Ag7Ni2 (Fmmm) | SOGGA11 | calculated band gap: 0.00 eV